Calculated properties

r²SCAN run on ScSe0.5As0.5 (space group Fm-3m, No. 225), random solid solution finished: volume = 20 Å³/atom